When the reaction AlEt3 → C6H14Al* + H* (by C-H scission; AlEt3 = triethylaluminium) on bare W(110) (1.13 nm² cell, gas at 10 Pa) is calculated with transition-state theory on r²SCAN+rVV10 (remark: this method missed its lab check on sticking probabilities; a lower path may exist; a lower, reacted state exists; with estimated vibrations), the Arrhenius activation energy of the reaction from the adsorbed state (250 °C) is 0.32 eV, the log10 of the prefactor of the reaction from the adsorbed state in s⁻¹ (250 °C) is 12.7, the log10 of the rate constant of the reaction from the adsorbed state in s⁻¹ (250 °C) is 9.6, the log10 of the reverse rate constant in s⁻¹ (250 °C) is 3.2 and the log10 of the reaction probability per collision (250 °C) is 0.0.
We ran transition-state theory on HSE06-D3(BJ)//r²SCAN+rVV10 on the reaction O-H* + MoO2Cl2 → O-MoO2Cl* + HCl at a full inhibitor layer of dichlorodimethylsilane (bound by SiMe2Cl2 + H* → SiC2H6Cl* + HCl; 2.8 per nm²), less one molecule per cell, on amorphous SiO2 surface bearing 4.1 OH groups per nm² (at a gas pressure of 10 Pa, in a 1.45 nm² simulation cell) (remark: not checked against measurements; one patch of a glass that a learned potential made; the slab has a lower form; with estimated vibrations) and found that its Arrhenius activation energy of the reaction from the adsorbed state (400 °C) is 0.97 eV, its log10 of the rate constant of the reaction from the adsorbed state in s⁻¹ (400 °C) is 6.0, its log10 of the reverse rate constant in s⁻¹ (400 °C) is 9.1 and its log10 of the reaction probability per collision (400 °C) is -5.6.
When the reaction Cl* + BuSH → SBu* + HCl (BuSH = butanethiol) on (0001) surface of β-Si3N4 bearing 6.0 chlorine atoms and 6.0 NH groups per square nanometer (at a gas pressure of 10 Pa, in a 1.50 nm² simulation cell) is calculated with transition-state theory on HSE06-D3(BJ)//r²SCAN+rVV10 (remark: r2SCAN+rVV10 missed its lab check on sticking probabilities), the Arrhenius activation energy of the reaction from the adsorbed state (250 °C) is 1.97 eV, the log10 of the rate constant of the reaction from the adsorbed state in s⁻¹ (250 °C) is -8.1, the log10 of the reverse rate constant in s⁻¹ (250 °C) is -5.2 and the log10 of the reaction probability per collision (250 °C) is -21.5.
When the reaction O-H* + Ru(acac)2(CO)2 → O-Ru(acac)(CO)2* + Hacac (Ru(acac)2(CO)2 = bis(acetylacetonato)dicarbonylruthenium) on amorphous Ta2O5 surface bearing 4.7 OH groups per nm² (at a gas pressure of 10 Pa, in a 1.27 nm² simulation cell) is calculated with transition-state theory on rev-vdW-DF2//r²SCAN+rVV10 (remark: this method missed its lab check on sticking probabilities; crowded by its periodic images; one patch of a glass that a learned potential made; the saddle may be that of another motion; the slab has a lower form), the Arrhenius activation energy of the reaction from the adsorbed state (250 °C) is 1.39 eV, the log10 of the rate constant of the reaction from the adsorbed state in s⁻¹ (250 °C) is 0.1, the log10 of the reverse rate constant in s⁻¹ (250 °C) is 11.4 and the log10 of the reaction probability per collision (250 °C) is -7.8.
We ran transition-state theory on rev-vdW-DF2//r²SCAN+rVV10 on the reaction Hf(NMe2)4 → C8H23HfN4* + H* (by C-H scission; Hf(NMe2)4 = tetrakis(dimethylamido)hafnium) at a full inhibitor layer of 1,2,4-triazole (bound by triazole → C2H2N3* + ½ H2; 5.4 per nm²) on clean Cu(111) surface (at a gas pressure of 10 Pa, in a 1.48 nm² simulation cell) (remark: not checked against measurements; the inhibitors move aside, over an unknown barrier; with estimated vibrations) and found that its Arrhenius activation energy of the reaction from the adsorbed state (250 °C) is 1.36 eV, its log10 of the rate constant of the reaction from the adsorbed state in s⁻¹ (250 °C) is 0.0, its log10 of the reverse rate constant in s⁻¹ (250 °C) is 0.0 and its log10 of the reaction probability per collision (250 °C) is -6.2.
We ran transition-state theory on r²SCAN+rVV10 on the reaction O-H* + HfCp(NMe2)3 → O-Hf(C5H5)(NMe2)2* + HNMe2 (HfCp(NMe2)3 = (cyclopentadienyl)tris(dimethylamido)hafnium) at a full inhibitor layer of trichloro(propyl)silane (bound by Si(nPr)Cl3 + H* → SiC3H7Cl2* + HCl; 2.5 per nm²) on amorphous HfO2 surface bearing 6.7 OH groups per nm² (at a gas pressure of 10 Pa, in a 1.19 nm² simulation cell) (remark: not checked against measurements; a higher saddle may lie on the way; a spectator ligand has slipped on or left its metal; an unconfirmed saddle; one patch of a glass that a learned potential made; with estimated vibrations) and found that its Arrhenius activation energy of the reaction from the adsorbed state (250 °C) is 2.68 eV, its log10 of the prefactor of the reaction from the adsorbed state in s⁻¹ (250 °C) is 8.1, its log10 of the rate constant of the reaction from the adsorbed state in s⁻¹ (250 °C) is -17.7, its log10 of the reverse rate constant in s⁻¹ (250 °C) is 8.5 and its log10 of the reaction probability per collision (250 °C) is -30.3.
When the reaction Mo(CO)6 → Mo(CO)5* + CO at a full inhibitor layer of (dimethylamino)trimethylsilane (bound by SiMe3(NMe2) + H* → SiC3H9* + C2H7N; 2.7 per nm²) on amorphous Al2O3 surface bearing 7.2 OH groups per nm² (at a gas pressure of 10 Pa, in a 1.11 nm² simulation cell) is calculated with transition-state theory on optB88-vdW//r²SCAN+rVV10 (remark: not checked against measurements; from a constrained structure, not a true saddle; one patch of a glass that a learned potential made; the slab has a lower form; with estimated vibrations), the Arrhenius activation energy of the reaction from the adsorbed state (250 °C) is 2.18 eV, the log10 of the rate constant of the reaction from the adsorbed state in s⁻¹ (250 °C) is -8.8, the log10 of the reverse rate constant in s⁻¹ (250 °C) is 12.4 and the log10 of the reaction probability per collision (250 °C) is -18.3.
We ran transition-state theory on ωB97M-V//r²SCAN+rVV10 on the reaction [C4H9S]* + Ru(tmm)(CO)3 → [C4H9S]Ru(tmm)(CO)2* + CO (Ru(tmm)(CO)3 = tricarbonyl(trimethylenemethane)ruthenium) at a full inhibitor layer of butanethiol (bound by BuSH + OH* → C4H9S* + H2O; 2.7 per nm²), less one molecule per cell, on amorphous TiO2 surface bearing 4.1 OH groups per nm² (at a gas pressure of 10 Pa, in a 1.46 nm² simulation cell) (remark: not checked against measurements; from a constrained structure, not a true saddle; one patch of a glass that a learned potential made; with estimated vibrations) and found that its Arrhenius activation energy of the reaction from the adsorbed state (250 °C) is 1.00 eV, its log10 of the rate constant of the reaction from the adsorbed state in s⁻¹ (250 °C) is 3.5, its log10 of the reverse rate constant in s⁻¹ (250 °C) is 7.0 and its log10 of the reaction probability per collision (250 °C) is -8.6.
We ran transition-state theory on rev-vdW-DF2//r²SCAN+rVV10 on the reaction SiMe3(NMe2) → C5H14NSi* + H* (by C-H scission, on the surface's metal atoms; SiMe3(NMe2) = (dimethylamino)trimethylsilane) on bare tetragonal W2N(001), of the β-Mo2N type (at a gas pressure of 10 Pa, in a 1.46 nm² simulation cell) (remark: this method missed its lab check on sticking probabilities; a structure isn't fully relaxed; its electronic state is in doubt; the slab has a lower form) and found that its Arrhenius activation energy of the reaction from the adsorbed state (250 °C) is 0.40 eV, its log10 of the rate constant of the reaction from the adsorbed state in s⁻¹ (250 °C) is 8.3, its log10 of the reverse rate constant in s⁻¹ (250 °C) is -0.9 and its log10 of the reaction probability per collision (250 °C) is 0.0.
When the reaction HfCl4 → HfCl3* + Cl* on bare TiSi2 (C54) (001) (at a gas pressure of 10 Pa, in a 1.57 nm² simulation cell) is calculated with transition-state theory on r²SCAN+rVV10 (remark: this method missed its lab check on sticking probabilities; an unconfirmed saddle; other bonds change too; the saddle may be that of another motion; the slab has a lower form; with estimated vibrations), the Arrhenius activation energy of the reaction from the adsorbed state (250 °C) is 0.16 eV, the log10 of the prefactor of the reaction from the adsorbed state in s⁻¹ (250 °C) is 13.5, the log10 of the rate constant of the reaction from the adsorbed state in s⁻¹ (250 °C) is 11.9 and the log10 of the forward rate per site in s⁻¹, ignoring the reverse reaction (250 °C) is 4.1.
When the reaction [CHO2]* + MoCl5 → Cl* + [CHO2]MoCl4* at a full inhibitor layer of HCOOH (bound by HCOOH → CHO2* + ½ H2; 7.2 per nm²) on clean Mo(110) surface (at a gas pressure of 10 Pa, in a 1.54 nm² simulation cell) is calculated with transition-state theory on optB88-vdW//r²SCAN+rVV10 (remark: not checked against measurements; each molecule is taken to wait as the bound ion; from a constrained structure, not a true saddle; the adsorbed precursor is ionized, so this holds only at about one per cell; the constraint may raise the top; with estimated vibrations), the Arrhenius activation energy of the reaction from the adsorbed state (400 °C) is 1.12 eV, the log10 of the rate constant of the reaction from the adsorbed state in s⁻¹ (400 °C) is 3.6 and the log10 of the forward rate per site in s⁻¹, ignoring the reverse reaction (400 °C) is 1.8.
When the reaction [C4H9S]* + HfCl4 → Cl* + [C4H9S]HfCl3 at a full inhibitor layer of butanethiol (bound by BuSH → C4H9S* + ½ H2; 5.7 per nm²) on clean Ru(0001) surface (at a gas pressure of 10 Pa, in a 1.57 nm² simulation cell) is calculated with transition-state theory on r²SCAN+rVV10 (remark: not checked against measurements; from a constrained structure, not a true saddle; the top may be a constrained point on the way into the layer; with estimated vibrations), the Arrhenius activation energy of the reaction from the adsorbed state (250 °C) is 2.34 eV, the log10 of the prefactor of the reaction from the adsorbed state in s⁻¹ (250 °C) is 13.0, the log10 of the rate constant of the reaction from the adsorbed state in s⁻¹ (250 °C) is -9.6 and the log10 of the reaction probability per collision (250 °C) is -23.5.
We ran transition-state theory on HSE06-D3(BJ)//r²SCAN+rVV10 on the reaction O-H* + HfCl4 → O-HfCl3* + HCl at a full inhibitor layer of acetylacetone (enol) (bound by Hacac + OH* → C5H7O2* + H2O; 2.8 per nm²) on OH-terminated wz-CoO(0001), 5.7 bridge-bonded OH per nm², a model for cobalt's native oxide (at a gas pressure of 10 Pa, in a 1.40 nm² simulation cell) (remark: not checked against measurements; from a constrained structure, not a true saddle; the products lie above the transition state; with estimated vibrations) and found that its Arrhenius activation energy of the reaction from the adsorbed state (250 °C) is 0.83 eV, its log10 of the rate constant of the reaction from the adsorbed state in s⁻¹ (250 °C) is 5.1 and its log10 of the reaction probability per collision (250 °C) is 0.0.
When the reaction Ru(PhEt)(Et-chd) → Ru(PhEt)* + Et-chd (Ru(PhEt)(Et-chd) = (1-ethyl-1,4-cyclohexadiene)(ethylbenzene)ruthenium) on Cu2O(100) with 5.6 bridging OH/nm² (model of native copper oxide) (at a gas pressure of 10 Pa, in a 1.43 nm² simulation cell) is calculated with transition-state theory on rev-vdW-DF2//r²SCAN+rVV10 (remark: this method missed its lab check on sticking probabilities; a higher saddle may lie on the way; a lower path may exist; crowded by its periodic images; with estimated vibrations), the Arrhenius activation energy of the reaction from the adsorbed state (250 °C) is 2.47 eV and the log10 of the rate constant of the reaction from the adsorbed state in s⁻¹ (250 °C) is -11.7.
We ran transition-state theory on r²SCAN+rVV10 on the reaction NH2* + aniline → NHPh* + NH3 on Si(100)-(2×1) surface with one NH2 and one H per dimer and all NH2 groups aligned on one side of the row (at a gas pressure of 10 Pa, in a 1.18 nm² simulation cell) (remark: this method missed its lab check on sticking probabilities; with estimated vibrations) and found that its Arrhenius activation energy of the reaction from the adsorbed state (250 °C) is 1.35 eV, its log10 of the prefactor of the reaction from the adsorbed state in s⁻¹ (250 °C) is 11.4, its log10 of the rate constant of the reaction from the adsorbed state in s⁻¹ (250 °C) is -1.7, its log10 of the reverse rate constant in s⁻¹ (250 °C) is -0.1 and its log10 of the reaction probability per collision (250 °C) is -13.3.
When the reaction [C4H9O3P]H* + HfCl4 → [C4H9O3P]HfCl3* + HCl at a full inhibitor layer of butylphosphonic acid (bound by BuPO3H2 → PC4H10O3* + ½ H2; 5.6 per nm²) on clean (100) surface of TiN (at a gas pressure of 10 Pa, in a 1.78 nm² simulation cell) is calculated with transition-state theory on rev-vdW-DF2//r²SCAN+rVV10 (remark: not checked against measurements; from a constrained structure, not a true saddle; its electronic state is in doubt; with estimated vibrations), the Arrhenius activation energy of the reaction from the adsorbed state (250 °C) is 5.10 eV and the log10 of the rate constant of the reaction from the adsorbed state in s⁻¹ (250 °C) is -37.5.